Calculated properties

crystal & symmetry & functional & remark & result \\
\hline
(11-20) Bi4CuMg2NiSm2 surface & No. 156 & r2SCAN meta-GGA & on (11−20), next to Ni and Sm, at a higher saddle than the lowest, with the bond at 1.30 Å & transition-state energy for splitting H2 in r2SCAN -0.32 eV \\
(0001) CHg2NZr3 surface & No. 160 & r2SCAN meta-GGA & on the first side of (0001), next to Zr & transition-state energy for splitting H2 in r2SCAN 0.51 eV; energy of H2's fragments side by side in r2SCAN -0.43 eV \\